Calculated properties

Q: What does GW (G0W0@r²SCAN) give for KYSiSe4 [P21] (start: r²SCAN)?
A: The theoretical bandgap is 3.79 eV.

Task: estimate the r²SCANh result for BaSrCaP₂ [Cmc2₁].
Answer: theoretical bandgap 1.94 eV

Q: What does r²SCAN+rVV10 give for Be₂CrO₄H [R3̄m]?
A: The theoretical bandgap is 3.19 eV.

Task: estimate the DD-r²SCANH result for BeSO₄ [Cc].
Answer: theoretical bandgap 11.78 eV

Task: estimate the HSE06 result for PdCl2 [Imma].
Answer: theoretical bandgap 1.50 eV

Q: What does HSE06 give for RbAuS₃ [C2/m]?
A: The theoretical bandgap is 2.34 eV.

Q: What does GW (G0W0@r²SCAN) give for vacancy-ordered double perovskite Cs2HfBr6 [Fm-3m]?
A: The theoretical bandgap is 5.77 eV.

Task: estimate the rev-vdW-DF2 result for SiBrF₃ [R3m].
Answer: theoretical bandgap 5.10 eV